Cd5HgSSe5 [P3m1] by AM05 => hole conductivity effective mass (directional harmonic mean) 0.160 m0